MoNbSe (P4/nmm, no. 129), (001) facet | r2SCAN+rVV10 | work function: 4.05 eV
ScLuSb<sub>2</sub> (P4/mmm, no. 123), (110) facet | r2SCAN+rVV10 | work function: 4.25 eV